With r2SCAN+D4, we obtain for the neutral zinc vacancy in ordered Mg0.75Zn0.25O [Cmmm] (32-atom supercell) a cell spin magnetic moment of 2 Bohr magnetons and a largest local spin magnetic moment μ_spin of 0.217 Bohr magnetons. With r2SCAN meta-GGA, we obtain for the neutral nitrogen self-interstitial in YSc3AlN5 [Cm] (30-atom supercell) a cell spin magnetic moment of 1 Bohr magnetons and a largest local spin magnetic moment μ_spin of 0.206 Bohr magnetons.